Within HSE, NbInNiS<sub>3</sub> in #63 is found to have a computed band gap with spin-orbit coupling of 0.00 eV.